Computed values

Mn-Ga-Tl compound Mn4GaTl [Cmmm, No. 65]; SCAN (remark: doubtful: it includes the strain energy of another functional's geometry); formation energy from the elements 0.53 eV per atom
TeSe2 [P21, No. 4]; LDA (remark: doubtful: it includes the strain energy of another functional's geometry); formation energy from the elements 0.11 eV per atom
C28H26Sn2 [P-1, No. 2]; LDA (remark: doubtful: it includes the strain energy of another functional's geometry); formation energy from the elements 0.09 eV per atom
Hf-Co-Sn compound HfCo2Sn [Pm-3m, No. 221]; r2SCAN (remark: doubtful: it includes the strain energy of another functional's geometry); formation energy from the elements -0.26 eV per atom
Hf5AgIn4 [P4/mmm]; HSE06 (remark: doubtful: it includes the strain energy of another functional's geometry); formation energy from the elements -0.17 eV per atom
BeCd3S2Se2 [R3m, No. 160]; PET-OMAD-S (machine-learned potential); formation energy from the elements -0.56 eV per atom
Co3Sn2Pd2Ni [P-4m2]; AM05 (remark: doubtful: it includes the strain energy of another functional's geometry); formation energy from the elements -0.01 eV per atom
SiP2O6F2 [P-3, No. 147]; r2SCAN (remark: doubtful: it includes the strain energy of another functional's geometry); formation energy from the elements -2.68 eV per atom
KTlMnSnI6 [R3, No. 146]; LDA; formation energy from the elements -1.12 eV per atom
AlSiO3 [P-31m, No. 162]; HSE06; formation energy from the elements -2.81 eV per atom
NaInAs [C2/m]; HSE06 (remark: doubtful: it includes the strain energy of another functional's geometry); formation energy from the elements -0.44 eV per atom
ordered InP0.2As0.6Sb0.2 [Imm2, No. 44]; PET-OMAD-S (machine-learned potential); formation energy from the elements -0.16 eV per atom
ordered Fr4Hf0.5Zr0.5Te4 [Amm2, No. 38]; r2SCAN; formation energy from the elements -1.23 eV per atom
Ni3AgSn3 [Cm]; BEEF-vdW (remark: doubtful: it includes the strain energy of another functional's geometry); formation energy from the elements -0.05 eV per atom
CaLa2MnO6 [R-3]; PBEsol; formation energy from the elements -2.94 eV per atom
MgAg2GeS4 [I-42m, No. 121]; PBEsol+D3 (remark: doubtful: it includes the strain energy of another functional's geometry); formation energy from the elements -0.60 eV per atom
Ir-Co-Ni compound IrCo2Ni8 [C2/m, No. 12]; BEEF-vdW (remark: doubtful: it includes the strain energy of another functional's geometry); formation energy from the elements 0.03 eV per atom
Nb2Rh3 [Immm]; r2SCAN; formation energy from the elements -0.46 eV per atom
KLiSn4I10 [I422]; LDA (remark: doubtful: it includes the strain energy of another functional's geometry); formation energy from the elements -0.94 eV per atom
Sc2TaN3O [Immm, No. 71]; RPA@r2SCAN; formation energy from the elements -1.57 eV per atom
Pt12In2AlGa [I4/mmm]; TM (remark: doubtful: it includes the strain energy of another functional's geometry); formation energy from the elements -0.49 eV per atom
strontium palladium arsenide (Sr2Pd4As3) [I-4m2, No. 119]; r2SCAN; formation energy from the elements -0.90 eV per atom
ordered HfSnS0.5Se3.5 [P3m1, No. 156]; PET-OMat-S (machine-learned potential) (remark: doubtful: it includes the strain energy of another functional's geometry); formation energy from the elements -0.86 eV per atom
ordered In0.5Ga0.5P0.5Sb0.5 [P-4m2, No. 115]; r2SCAN; formation energy from the elements -0.25 eV per atom